First-principles data

When a free-standing (101) film of 8 cation layers cut from polar orthorhombic (Pca21) ZrO2 (polar axis c, with 1 × (O replaced by N on the positive face and H⁺ added on the negative face) per 37 Å² cell) is calculated with r2SCAN+rVV10 (remark: not checked against measurements), the effective coordination number in cation layer 1 (counted from the polarization's positive face) is 5.2, the effective coordination number in cation layer 2 (counted from the polarization's positive face) is 6.4, the effective coordination number in cation layer 3 (counted from the polarization's positive face) is 6.8, the effective coordination number in cation layer 4 (counted from the polarization's positive face) is 6.8, the effective coordination number in cation layer 5 (counted from the polarization's positive face) is 6.7 and the effective coordination number in cation layer 6 (counted from the polarization's positive face) is 6.7.
We ran HISS on a Si dangling bond (backed by three O) near the interface of SiO2 on Si(110) (4.3 Å into the amorphous SiO2 from interface 2, Fermi level at the VBM of Si, against H2 molecules) (remark: one site in one model; not checked against measurements) and found that its formation energy from the H-passivated site (charge +1) is 0.98 eV, its formation energy from the H-passivated site (charge 0) is 2.06 eV and its formation energy from the H-passivated site (charge -1) is 4.46 eV.
When La-doped wurtzite AlN with La on 8.33% of cation sites ((0001) thin film under +2% biaxial strain, one quasirandom Al₄₄La₄N₄₈ supercell, monodomain state) is calculated with PBEsol (remark: the same calculation in r2SCAN+rVV10 missed its lab check), the piezoelectric constant d33,f of a clamped film (along its normal) is 7.75 pm/V.
When gaseous MoH2 (name: molybdenum dihydride) is calculated with binary-encounter-Bethe (BEB) theory on Hartree-Fock orbitals with an ωB97M-V threshold (remark: not checked against measurements; Hartree-Fock's electronic state may differ from DFT's), the total electron-impact ionization cross section at 70 eV is 6.74 Å², the total electron-impact ionization cross section at 100 eV is 6.37 Å², the total electron-impact ionization cross section at 200 eV is 4.91 Å², the total electron-impact ionization cross section at 500 eV is 2.84 Å² and the total electron-impact ionization cross section at 1000 eV is 1.72 Å².